Simulation summary

Within DD-RSH-CAM, Be on W's site in WO3 [P21/c] (remark: the carriers may be the host's own; a charge may not be stable) is found to have an emission width at 300 K (electron capture at charge +2) of 0.82 eV.